Simulation summary

formula, space group, system, functional, remark, surface energy per unit area [J m⁻²]
Al₃Os₅ (103) surface, "P4/mmm, No. 123", -, r2SCAN, -, 2.33
SnHfO₄ (11-1) surface, "P2/c, No. 13", -, r2SCAN, -, 1.47
Mn7Co, Im-3m, (321) surface, r2SCAN, -, 1.82
Pt4Ge3Sb2Te3, P1, (010) surface, r2SCAN+rVV10, -, 1.09
ordered NaIn₀.₅Al₀.₅Sn₂ (110) surface, "Cc, No. 9", -, r2SCAN+rVV10, may be polar, 0.70
Al₂Cu₈Si (51-1) surface, "C2/m, No. 12", -, r2SCAN, -, 1.36
Pb₂Nd₂Ca₄CO (110) surface, "P4/mmm, No. 123", -, r2SCAN, -, 0.93
LiPaO3, R3c, (11-26) surface, r2SCAN, -, 1.09
AlBe₃Rh₄ (211) surface, "Im-3m, No. 229", -, r2SCAN, -, 2.60
HfY (001) surface, "P4/nmm, No. 129", -, r2SCAN+D4, -, 1.12
Ir₂Ba₃O₉ (10-11) surface, "P6₃/mmc, No. 194", -, r2SCAN, -, 0.62
Zr6Ti2Re, R-3, (2-1-13) surface, r2SCAN, -, 1.73
W₂Bi₄O₁₁Te (100) surface, "P2/c, No. 13", -, r2SCAN, may be polar, 1.20
CdMg₂Ag₂Te₄ (021) surface, "C2/m, No. 12", -, r2SCAN+rVV10, -, 0.45
InCsSb₄ (10-1) surface, "C2, No. 5", -, r2SCAN+rVV10, -, 0.43
LiGeN (10-11) surface, "R3m, No. 160", -, r2SCAN+rVV10, may be polar, 1.06
BaAg2GeTe4, I222, (101) surface, r2SCAN+rVV10, perhaps lowered by a distortion, 0.47
InCo₄Sc (211) surface, "F-43m, No. 216", -, r2SCAN, -, 1.97
C40 NbSi2, P6222, (21-31) surface, PBEsol, -, 2.37
Th₄Pr₃N₇ (21-31) surface, "R3, No. 146", -, r2SCAN, -, 1.42
Ta3Mo4Re2Fe, P4/mmm, (112) surface, r2SCAN, -, 3.26
AuAgPd (116) surface, "I4₁/amd, No. 141", -, r2SCAN, -, 1.12
AlCuTe₂ (112) surface, "P-4m2, No. 115", -, r2SCAN, -, 0.40
InSc₃O₆ (0001) surface, "R3, No. 146", -, r2SCAN, -, 1.54
NiTaB₂ (013) surface, "Pnma, No. 62", spin polarisation off, PBEsol, -, 3.21
ordered CuBSe₁.₅S₀.₅ (11-1) surface, "C2, No. 5", -, r2SCAN, -, 0.28
Co₃Mn (100) surface, "Fm-3m, No. 225", -, r2SCAN, -, 2.46
Ba₂LiC₃F (111) surface, "P4/mbm, No. 127", -, r2SCAN, -, 0.56
NbTi₂Al₂LiO₁₀ (010) surface, "Amm2, No. 38", -, r2SCAN, -, 1.12
Mg2RhPdIn2, P-4m2, (111) surface, r2SCAN, -, 1.16
FeCaH₃ (221) surface, "Pm-3m, No. 221", -, r2SCAN, -, 1.07
ordered KIn₀.₅Ga₀.₅Sn₂ (010) surface, "Cc, No. 9", -, r2SCAN+rVV10, -, 0.69